Simulation summary

Crystal  Space group  Case  Functional  Remark  Energy relative to the most stable terrace site [eV]
cubic Ir  Fm-3m, #225  atomic oxygen adsorbed on the (111) surface, unreconstructed vicinal (332), close-packed B-type steps (triangular microfacet), terrace width 12.5 Å, one O per 8.1 Å of step length, O at a step site bound to 2 step-edge Ir  RPBE on rescaled PBEsol geometries  not checked against measurements  -0.71
cubic Co  Fm-3m, #225  atomic hydrogen adsorbed on the (111) surface, H* on the fcc site in the middle of the terrace (CN = 3 to terrace Co), one adsorbate per 7.3 Å step length, non-reconstructed (332) vicinal slab, 11.3 Å terraces, close-packed B-step with a triangular microfacet  RPBE on rescaled PBEsol geometries  not checked against measurements  0.00